CePbCuO$_{4}$ (I4mm, no. 107) by r2SCAN → density 7.762 g/cm³, mean distance to the nearest neighbour 2.164 Å, lattice constant a 3.882 Å, lattice constant c 13.48 Å, mean distance from the Pb site to its 8 nearest neighbours 2.832 Å
In3AlO6 (R3) by GLLB-SC → theoretical band gap 3.82 eV
MnCo$_{3}$ (R$\bar{3}$m, no. 166), biaxial ε$_{∥}$ = -1.5%, (0001) plane by SevenNet-0 (machine-learned potential) → volume 10.0 Å³/atom
Zn2SSe (P-4m2) by PBE → density 4.606 g/cm³, mean distance to the nearest neighbour 2.399 Å, lattice constant a 3.950 Å, lattice constant c 5.586 Å, mean distance from the Zn site to its 4 nearest neighbours 2.420 Å
Sb2S3 (C2/m) by PBE0@PBE → theoretical band gap 2.00 eV; vs experiment: Sb2S3 (orthorhombic): band gap = 1.7 eV (0 K, approximate)
AgInAsCl (P3m1), -1% biaxial strain in the (0001) plane by PBEsol → theoretical band gap 0.25 eV
Nb$_{2}$AsP (Imm2, no. 44), biaxial ε$_{∥}$ = -0.8%, (001) plane by WC → density of states within about 0.2 eV of the Fermi level 0.179 states/eV per atom
Ti3Si3N8 (Pm) by WC → theoretical smallest direct gap 2.035 eV
InGa$_{4}$YN$_{6}$ (P3m1, no. 156) by PBEsol0 → theoretical smallest direct gap 2.534 eV
chalcopyrite InGaP$_{2}$, biaxial ε$_{∥}$ = -1.5%, (001) plane by PBEsol → volume 22.2 Å³/atom
YPtIn (P$\bar{6}$2m, no. 189) by PET-OMat-S (machine-learned potential) → volume 22.0 Å³/atom
Al$_{4}$P$_{3}$As (P$\bar{4}$m2, no. 115), biaxial ε$_{∥}$ = +0.75%, (001) plane by LDA+SOC (remark: doubtful) → mean electron effective mass 0.31 m_e
GaAl$_{6}$N$_{7}$ (R3m, no. 160), biaxial ε$_{∥}$ = -1%, (0001) plane by PBEsol → strain normal to the (0001) plane 0.386 %
W2CAl (R-3m) by r2SCAN → density 12.82 g/cm³, mean distance to the nearest neighbour 2.309 Å, lattice constant a 2.909 Å, lattice constant c 21.55 Å, mean distance from the Al site to its 12 nearest neighbours 2.867 Å
Ga$_{6}$P$_{4}$SbAs (Pm, no. 6), biaxial ε$_{∥}$ = -1.2%, (001) plane by LDA → hole mass (harmonic mean over directions) 0.157 m_e
SrLuCuS$_{3}$ (Cmcm, no. 63), ε$_{biax}$ = +3% in the (001) plane, all other strains zero by PBE → theoretical smallest direct gap 1.575 eV